DFT results

a normal C-O bond close to the 4H-SiC(11̄00)/SiO₂ interface (0.4 Å into the amorphous SiO2 from interface 1, total charge 0, reaction: C-O + H2 → C-H + H-O) was studied in r2SCAN + transition-state theory with a kT/h prefactor (remark: one path at one site in one model; may include a change elsewhere in the stack; not checked against measurements), where its log₁₀ of the forward reaction rate (s⁻¹) including zero-point energy at 125 °C equals -18.0, its log₁₀ of the forward reaction rate (s⁻¹) including zero-point energy at 400 °C equals -5.2, its log10 of the ZPE-corrected reverse rate constant in s⁻¹ at 125 °C equals -35.8 and its log10 of the ZPE-corrected reverse rate constant in s⁻¹ at 400 °C equals -15.7.
a near-interface Si DB (back bonds to 2 Si + 1 O) in HfO₂/SiO₂/Si(001) model 2 (0.5 Å into the Si from interface 1, the upper (001) face of Si against SiO2, total charge 0, reaction: Si• + HCl → Si-Cl + H) was studied in HISS + transition-state theory with a kT/h prefactor (remark: one path at one site in one model; not checked against measurements), where its log₁₀ of the forward reaction rate (s⁻¹) including zero-point energy at 125 °C equals 6.1, its log₁₀ of the forward reaction rate (s⁻¹) including zero-point energy at 400 °C equals 9.1, its log10 of the ZPE-corrected reverse rate constant in s⁻¹ at 125 °C equals 4.5 and its log10 of the ZPE-corrected reverse rate constant in s⁻¹ at 400 °C equals 8.2.